Simulation summary

compound; space group; theory; shear elastic modulus [GPa]; modulus of elasticity in tension [GPa]
clinoenstatite-type magnesium metagermanate; -; r2SCAN+rVV10; 75; 190
InGa7Sb8; F-43m; r2SCAN meta-GGA; 32; 80
Pt₃P₂S₈; P3̄m1; r2SCAN+rVV10; 10; 25
Pt₃Ge; C2/m; r2SCAN meta-GGA; 51; 143
Sr₃MnTiO₇; I4mm; r2SCAN+U; 95; 235
YZn₃Ga; I4mm; r2SCAN meta-GGA; 49; 124
β-Au₂Al; -; r2SCAN meta-GGA; 30; 85
AuInI₄; I4̄; r2SCAN+rVV10; 6; 15
Y2Bi2O7; P21; r2SCAN meta-GGA; 51; 132
SrRhSb; Pnma; r2SCAN+rVV10; 35; 91
In₄Sn₃O₁₂; P1̄; r2SCAN meta-GGA; 69; 185
BaV₈O₁₆; P1̄; r2SCAN+U; 52; 140
Hf₁₅RuO₃₂; P1; r2SCAN meta-GGA; 110; 278
Ba₂CrWO₆; I4/mmm; r2SCAN+U; 99; 248
alpha-nickel(II) molybdate; -; r2SCAN+U; 52; 138
KNaZnP₂O₇; P2₁/c; r2SCAN meta-GGA; 20; 53